Simulation summary

Task: estimate the LAK on r2SCAN geometries result for an O atom (bonded to 1 In and 2 Ga; to 1 In, 2 Ga and 1 Zn without the defect; 2.73 Å from the defect) at an O vacancy holding one H (charge -1; as H on metal; the missing O was bonded to 2 In and 2 Zn; nearest metals Zn at 1.8 Å, In at 2.1 Å, Zn at 2.1 Å, In at 2.4 Å and Ga at 3.3 Å) in melt-quenched amorphous InGaZnO4 (quench rate 270 K/ps) (remark: such values missed their lab check; a learned potential made the glass; it may ionize in a larger cell; metals trap two of the electrons, and in HSE06 such forms are almost never as stable as charge +1).
Answer: C_Q (e²qQ/h) of ¹⁷O 3.43 MHz